Computed values

Zr4N2O5 (I4cm) was studied in HSE, where its calculated smallest direct gap equals 3.768 eV.
Within HSE, TlCuBrI (P3m1) is found to have a calculated smallest direct gap of 2.603 eV and a harmonic mean of the directional hole effective masses of 0.685 m0.
Within GGA-PBEsol, argyrodite Li6PO5Cl is found to have a calculated smallest direct gap of 5.450 eV.
CaGa2S4 (I4/m) was studied in HSE, where its calculated smallest direct gap equals 4.086 eV. As measured, CaGa2S4 (orthorhombic, Fddd) has a band gap of 4.2 eV.